Computed values

| Compound | Space group | Functional | Result |
|---|---|---|---|
| lithium strontium manganese hydride (LiSr2MnH6) | #225 | r2SCAN meta-GGA | formation enthalpy -0.49 eV/atom |
| intermetallic VPd3Pt4 | #12 | r2SCAN meta-GGA | V 3d partial density of states at the Fermi level per eV per V atom 1.07; Pd 4d partial density of states at the Fermi level per eV per Pd atom 0.70; Pt 5d partial density of states at the Fermi level per eV per Pt atom 0.71 |
| intermetallic La2AgZn5 | #63 | r2SCAN meta-GGA | absorption cross section per unit volume of a small sphere in water from 400 to 700 nm 20 μm²/μm³; absorption cross section per unit volume of a small sphere in water from 700 to 1350 nm 4.6 μm²/μm³ |
| copper gold fluoride (CuAu2F8) | #14 | r2SCAN meta-GGA | volume per atom 13.8 Å³/atom |
| intermetallic CaCu2Ga | #166 | r2SCAN meta-GGA | Cu 3d orbital occupancy per atom 9.8; Cu 3d-band center vs. EF (occupied states) -3.32 eV; Ga 4s orbital occupancy per atom 1.4; Ga 4s-band center vs. EF (occupied states) -6.85 eV; Ga 4p orbital occupancy per atom 3.3; Ga 4p-band center vs. EF (occupied states) -2.64 eV |
| Yb-123 (Cu3YbBa2O7) | - | r2SCAN meta-GGA | formation enthalpy -1.98 eV/atom |
| yttrium palladium arsenide (Y3Pd4As4) | #71 | r2SCAN meta-GGA | L* (CIELAB colour) 73; CIELAB a* (+ red, − green) -6; color parameter b* 3; chroma (C*ab) 7 |
| yttrium bismuth oxide (Y2BiO5) | #14 | r2SCAN meta-GGA | EFG Vzz (Bi) -35.2 ×10²¹ V/m²; EFG asymmetry parameter η at the Bi site 0.20; modulus of the bismuth nuclear quadrupole coupling e²Qq/h 359 MHz; highest NQR transition frequency for Bi 59.6 MHz |
| MgGa12Al6 | R-3m | r2SCAN meta-GGA | avg. Bader charge (Mg) 1.45 e; avg. Bader charge (Ga) -0.59 e; avg. Bader charge (Al) 0.95 e |
| cerium manganese sulfide (CeMn4S8) | #166 | r2SCAN meta-GGA | S 3p-band center vs. EF (occupied states) -3.39 eV |
| FrCrSe2O8 | #148 | r2SCAN+U | effective density of states for holes at T = 300 K 1.4e+21 cm^-3; energy offset ΔE to the next same-spin valence band 0.19 eV; separation of the valence-band edges of the two spin channels 0.96 eV |
| Ti4GaSnN2 | P-6m2 | r2SCAN meta-GGA | volume per atom 13.6 Å³/atom |
| LaSc2Pd4Zn | R-3m | r2SCAN meta-GGA | worst-axis ρ0λ 25.5 ×10⁻¹⁶ Ω m² |
| gold scandium oxide (AuScO2) | #166 | r2SCAN shifted to the HSE06 gap | refractive index at 589 nm (E ⊥ c) 2.80; refractive index n in the crystallographic c direction at λ = 589 nm 2.41 |
| hafnium chromium antimonide (HfCrSb4) | #8 | r2SCAN meta-GGA | D(EF) 0.48 per eV per atom |
| lithium lanthanum telluride (LiLaTe2) | #59 | r2SCAN+rVV10 | calculated minimum direct band gap 1.12 eV; calculated band gap including spin-orbit coupling 0.91 eV |